* W4Cr2CN (space group P-3m1): TPSS (remark: doubtful) calculated band gap 0.00 eV
* TiTa4VC4 (space group C2/m): LDA calculated band gap 0.00 eV